Al4GeO8 [C2/m] was studied in DFT-HSE06, where its calculated minimum direct energy gap equals 6.01 eV.
Within DFT-HSE06, Sn2Sr2BaO7 [P4_2/mnm] is found to have a calculated minimum direct energy gap of 3.65 eV and a calculated band gap with SOC of 3.65 eV.
VSiO9P2 [P-1] was studied in r2SCAN+U, where its calculated minimum direct energy gap equals 2.89 eV.
Within DFT-HSE06, VO5I [Cc] is found to have a calculated minimum direct energy gap of 3.40 eV.
Within DFT-HSE06, HfAl2BaO6 [C2] is found to have a calculated minimum direct energy gap of 6.18 eV.
Within DFT-HSE06, Sr10Sb2Te7 [I-4m2] is found to have a calculated minimum direct energy gap of 1.01 eV.
Al3CoO6 [R3] (spin polarisation off) was studied in DFT-r2SCAN, where its calculated minimum direct energy gap equals 2.09 eV.
Within DFT-HSE06, Si20S39 [P1] is found to have a calculated minimum direct energy gap of 3.30 eV.
Within DFT-HSE06, W12IrAl7O48 [P1] is found to have a calculated minimum direct energy gap of 2.31 eV and a calculated band gap with SOC of 2.15 eV.
ilmenite-type ZnGeO3 [R-3] was studied in DFT-HSE06, where its calculated minimum direct energy gap equals 4.63 eV.
MnHf3Se7 [Pnma] was studied in DFT-HSE06, where its calculated minimum direct energy gap equals 1.33 eV.
Within DFT-HSE06, InGeF7 [P-1] is found to have a calculated minimum direct energy gap of 5.78 eV and a calculated band gap with SOC of 5.75 eV.
CaCu2HfO4 [Pnnm] was studied in DFT-HSE06, where its calculated minimum direct energy gap equals 3.99 eV and its calculated band gap with SOC equals 3.79 eV.
BeCN2 [I-4m2] was studied in DFT-HSE06, where its calculated minimum direct energy gap equals 5.53 eV.
Mg3K2CsF9 [Cmcm] was studied in DFT-HSE06, where its calculated minimum direct energy gap equals 8.73 eV.
Within DFT-HSE06, Mg3AsN [R-3c] is found to have a calculated minimum direct energy gap of 2.28 eV and a calculated band gap with SOC of 2.22 eV.
Within DFT-HSE06, AlNaSi2As4 [I-4] is found to have a calculated minimum direct energy gap of 1.40 eV and a calculated band gap with SOC of 1.30 eV.
UTaN3 [Pnma] was studied in DFT-HSE06, where its calculated minimum direct energy gap equals 1.04 eV.
Within DFT-HSE06, TaAgO3 [Pnn2] is found to have a calculated minimum direct energy gap of 2.83 eV.
Within DFT-HSE06, AgBS2 [I-42d] is found to have a calculated minimum direct energy gap of 3.09 eV.
Na2CaC2O6 [P-4] was studied in DFT-r2SCAN, where its calculated minimum direct energy gap equals 5.01 eV.
Ti3Mg2O8 [P4_332] was studied in DFT-HSE06, where its calculated minimum direct energy gap equals 5.27 eV.
Within DFT-HSE06, Ti3YO6 [P-1] is found to have a calculated minimum direct energy gap of 1.49 eV.
Within DFT-HSE06, famatinite (Cu3SbS4) is found to have a calculated minimum direct energy gap of 0.82 eV, a calculated band gap with SOC of 0.81 eV, a ρ of 4.64 g/cm³ and a formation energy with respect to competing phases of -35 meV atom⁻¹. As measured, Cu3SbS4 (I-42m) has a band gap of 0.74 eV (famatinite, 298 K) and a density of 4.635 g/cm³ (famatinite, 300 K).